DFT results

Compound	Symmetry	Case	Theory	Remark	Result	measured
wurtzite BeTe	P63mc	(11-20) surface, slab: large	the study of adsorption in HSE06+D4 (starting from r²SCAN's structures)	-	ΔE_ads(CO) at the HSE06-D4 level -0.86 eV	-
CaLu5Sc5SiO18	Pc	-	r²SCAN0	-	net magnetic moment μ 0.0 Bohr magnetons per atom	-
YIrW3Se12	R3	-	HSE06+D3	-	net magnetic moment μ 0.0 Bohr magnetons per atom	-
Nb5WTe4	Cmmm	(010) surface	r²SCAN+rVV10	-	E_vac − EF 3.9 eV	-
Sc5ZrN4 (10-14) surface	P-3m1	-	r²SCAN+rVV10	-	surface energy per unit area 1.5 J/m²	-
Na2NbSbO6	R-3	-	DFT (r2SCAN)	-	average volume per atom 12 A^3/atom	-
Mo3C2	Pnma	-	DFT (r2SCAN)	-	average volume per atom 11 A^3/atom	-
Al3TiMo6N12	P312	-	DFT (r2SCAN)	-	net magnetic moment μ 0.0 Bohr magnetons per atom	-
Pd3Au6Sn	Cmmm	-	r²SCAN+rVV10	-	formation energy per atom -0.2 eV/atom	-
Cu2HgSiTe3S	Cm	-	HSE06 with spin-orbit coupling where it matters, at 300 K	-	hole density-of-states effective mass (HSE06) 0.35 mₑ	-
tetragonal scheelite BiVO4	-	-	DFT (r2SCAN)	-	hydrogenic acceptor ionization energy EA 6.3 meV; orbit radius of an acceptor-bound hole in the hydrogenic model 14.8 Å; donor level depth EC − ED (hydrogenic model) 6.6 meV; effective Bohr radius of a hydrogenic donor 13.8 Å; ε_static (point-charge screening) 74.0	-
Sc5Zr3	Amm2	(100) surface	DFT (r2SCAN)	on the ScZr side of (100), next to Sc and Zr	r2SCAN E_act for surface dissociation of CH4 (gas-phase initial state) 0.50 eV; ETS for CH4 dissociation in r2SCAN 0.50 eV; r2SCAN energy of CH4 fragments coadsorbed on neighboring sites -1.37 eV	-
β-PbO	Pbcm	-	r²SCAN+rVV10	-	formation energy per atom -1.3 eV/atom	formation enthalpy -1.1159 eV/atom (β, yellow, orthorhombic, 298.15 K)
HfZr3SnB2N2	P63mc	-	DFT (PBEsol)	-	calculated E_gap 0.0 eV	-
In	Cmce	-	r²SCAN+rVV10	with most of the surface rearranged	average surface energy γ_avg of the Wulff particle 0.64 J/m²; fraction of the Wulff shape covered by the predominant {hkl} family 20 %; equilibrium crystal shape (ECS) flatness 1.04; elongation of the Wulff shape 1.01; degree of sphericity of the equilibrium crystal habit 0.97; 5 nm particle formation energy 0.138 eV/atom	In (I4/mmm): mean surface energy 0.6 J/m²
ScNiGa5	P4/mmm	-	DFT (r2SCAN)	-	formation energy per atom -0.5 eV/atom	-